Simulation summary

Q: What does DFT-HSE06 give for TaVO4 (Pmc21)?
A: The volume is 12.3 Å³/atom.